Computed values

Q: What does ωB97M-V/C-PCM//B3LYP-D4 with no outer waters give for the aqueous-phase ligand exchange equilibrium [In(H2O)6]³⁺ + N2H4 ⇄ [In(N2H5)(OH)(H2O)4]³⁺ + H2O (ligand, in any protonation state: hydrazine) (remark: the same calculation in ωB97M-V/SMD missed its lab check)?
A: The log10 of the binding constant at 25 °C is 9.1.

Task: estimate the r²SCAN-D4//ωB97X-D3(BJ) result for gaseous RhF (name: rhodium monofluoride) (remark: not checked against measurements; an electronic state is unsure).
Answer: vertical ionization energy 9.09 eV, adiabatic ionization energy 9.01 eV and vertical electron affinity 1.38 eV

Q: What does a collision-limit estimate on ωB97M-V//PBE0-D3(BJ) with Lindemann falloff give for the gas-phase reaction Zr(N(CH3)2)3Cp → Zr(N(CH3)2)2(CH3N)Cp + CH3 (remark: not checked against measurements)?
A: The log10 of an upper bound on the rate constant in s⁻¹ (300 °C, in 100 Pa of N2) is -11.3.

Q: What does a collision-limit estimate on r²SCAN-D4//PBE0-D3(BJ) with Lindemann falloff give for the gas-phase reaction Al(CH3CH(CH2)CH3)2(acac) → Al(CH3CH(CH2)CH3)(CH3CHCH2)(acac) + CH3 (acac: acetylacetonate) (remark: not checked against measurements)?
A: The log10 of an upper bound on the rate constant in s⁻¹ (300 °C, in 100 Pa of N2) is -7.8.

Task: estimate the r²SCAN+rVV10 + spin-orbit coupling result for an adatom of H on free-standing monolayer InSe (remark: the same atoms are lower as another defect; such values missed their lab check).
Answer: transition level above valence band (+1/0) 1.50 eV, transition level below conduction band (+1/0) 0.55 eV, transition level relative to the vacuum level (+1/0) -4.74 eV, transition level above valence band (0/-1) 1.67 eV, transition level below conduction band (0/-1) 0.37 eV and transition level relative to the vacuum level (0/-1) -4.57 eV

Task: estimate the rev-vdW-DF2 result for a single Ti-for-Co substitution 2.1 Å under the mixed Al–Co termination of CoAl(110).
Answer: height of Ti above the clean surface's top atoms -1.68 Å, displacement of Ti from the lattice site 0.46 Å, distance from Ti to the nearest Co 2.36 Å, distance from Ti to the nearest Al 2.60 Å, Bader charge of Ti 0.92 e and largest displacement of a host atom 0.49 Å

Q: What does r²SCAN ΔSCF give for an O atom (neighbours Ga at 1.89 Å (which has 4 O), Ga at 1.91 Å (4 O), Zn at 2.08 Å (4 O), Zn at 2.14 Å (4 O); 2.8 Å from the defect) at an O vacancy (charge 0; the missing O was bonded to 2 Ga and 1 Zn; nearest metals Ga at 1.3 Å, Zn at 1.9 Å, Ga at 2.5 Å, Ga at 3.1 Å and Zn at 3.4 Å) in amorphous-phase InGaZnO4 (remark: not checked against measurements; a learned potential made the glass)?
A: The core-level O 1s binding-energy shift (relative to its element's mean in the defect-free film) is 1.06 eV.

Task: estimate the harmonic transition-state theory on r²SCAN+rVV10//rev-vdW-DF2 result for the reaction Ta(N(CH3)2)5* → Ta(CH3NCH2)(N(CH3)2)4* + H* on N-terminated ε-TaN(10-11) (remark: the same calculation in rev-vdW-DF2 missed its lab check on barriers).
Answer: log10 of the forward rate constant in s⁻¹ (200 °C) 10.7, log10 of the forward rate constant in s⁻¹ (300 °C) 11.1, log10 of the forward rate constant in s⁻¹ (400 °C) 11.3, log10 of the backward rate constant in s⁻¹ (300 °C, per site at unit coverages) -3.2 and log10 of the reaction probability per collision from the gas (300 °C) 0.0